Calculated properties

1. Mn₂B [I4/mcm, #140], constrained to the Co₂B lattice: CHGNet 0.3.0 (machine-learned potential) (remark: without LO-TO splitting) top optical phonon 477 cm⁻¹